Simulation summary

formula  space group  case  functional  theoretical minimum vertical band gap [eV]
Cd2ZnSeTe2  P3m1  -  WC  0.263
Na2NiO2  Immm  +1% uniaxial strain along [100]  DFT-PBEsol  1.058
LaYGeI2  -  free-standing 2D crystal, +1.5% biaxial strain in its plane  HSE06@PBE  1.107
Ca3PbF8  Pm-3m  -  DFT-PBE  5.667
LiBiCl6  R-3  +1% uniaxial strain along [0001]  DFT-r2SCAN  1.021
ZrGeO4 (zirconium orthogermanate)  Cmmm  at 4.5 GPa  HSE06@PBE  3.326
GeSi3  P3m1  -  GW (G0W0@PBE)  1.230
SiGe2N4  I-42d  -  r²SCAN+D3(BJ)  3.269